First-principles data

orthorhombic ordered Sn₀.₂₅Ge₀.₂₅Si₀.₅O₂ (space group Pmmm, #47) | rigid-ion Morse (force field) (remark: doubtful: the cell and its end members may not have kept one structure) | excess enthalpy over a mechanical mixture of Pmmm GeSiO₄ and Pmmm SnSiO₄ 1.122 meV atom⁻¹